Simulation summary

Compound	Space group	Functional	Total magnetic moment per atom [μB per atom]
MgTeO₄	P2₁/c, #14	r2SCAN	0.00
SbTeI	C2/m	r²SCAN+D3	0.00
ThUB₈	Cmmm, #65	PBE	0.00
Na₆PdI₈	Fm3̄m, #225	r²SCAN+rVV10	0.00
Ba₂MgGe₂	P4/mbm, #127	PBE	0.00
Li₂MgPd₂Ge	P3m1, #156	r2SCAN	0.00
Cs₅Lu₃Cr₂S₁₀	C2/m, #12	r²SCAN+rVV10	0.00
K3Ta3O6(BO3)2	P-62m	PBE	0.00
Tl₂CuAu₃Se₃	P2/c, #13	r²SCAN+rVV10	0.00
Mg₂GeSiO₆	R3, #146	r2SCAN	0.00
YNi₄As₂	P4₂/mnm, #136	PBE	0.00
TaVCN	R3m	r2SCAN	0.00